Simulation summary

Crystal; Case; Functional; Remark; Result
the reaction AlH2(acac)* → AlH2* + acac* on Ir(111); acac: acetylacetonate; rev-vdW-DF2; "this method missed its lab check; a bond is so stretched that an adsorbate may be little more than its pieces; the path may rise further; the barrier may be far too high, as the path may not begin at the reactant's lowest pose; only an estimate, as no saddle converged"; Ea from the adsorbed reactant 3.63 eV
bare ruthenium(0001); "reaction RuCpEt(CO)2 → C9H9O2Ru* + H* (by C-H scission; RuCpEt(CO)2 = dicarbonyl(cyclopentadienyl)(ethyl)ruthenium) at a full inhibitor layer of (dimethylamino)trimethylsilane (bound by SiMe3(NMe2) → SiC5H14N* + ½ H2; 1.9 per nm²), supercell area of 1.57 nm²"; r2SCAN+rVV10; "not checked against measurements; an unconfirmed saddle; the inhibitors move aside, over an unknown barrier"; "ΔE‡ relative to the separated reactants 0.29 eV; activation energy Ea referenced to the adsorbed state 0.87 eV; inhibitor-induced shift in transition-state energy (inhibited minus uninhibited surface, each at its best site) 3.33 eV"